First-principles data

- CsAlSe2 (No. 15): r2SCAN crystallographic density Dx 3.790 g/cm^3, average nearest-neighbour interatomic distance 2.747 Å, lattice parameter a 7.806 Å, cell length b 12.78 Å, c-axis length 6.051 Å, ∠(a, c) of the conventional cell 112.7 °
- In3GaBN5 (No. 160): r2SCAN crystallographic density Dx 6.380 g/cm^3, average nearest-neighbour interatomic distance 1.927 Å, lattice parameter a 3.307 Å, c-axis length 40.80 Å, mean radius of the first coordination shell around the nitrogen site 2.040 Å